Calculated properties

slab model of the antipolar orthorhombic Pbca Hf0.5Zr0.5O2 (100) surface (free-standing, 6 cation layers), orientation referred to a 10.0 Å × 5.2 Å × 5.1 Å cell, cation planes alternately Hf and Zr, peroxide formed by adding 1 O per 27 Å² to each face by r2SCAN on r2SCAN+rVV10 geometries (remark: not checked against measurements) -> surface energy (mean of both faces, relative to the crystal and free O2 at 0 K) 2.0 J/m2, energy relative to the bulk monoclinic (P21/c) phase and free O2 at 0 K 602.9 meV per cation, energy of the crystal that it was cut from relative to the bulk monoclinic (P21/c) phase 40.9 meV per cation, magnitude of the difference between its faces' vacuum levels 0.00 eV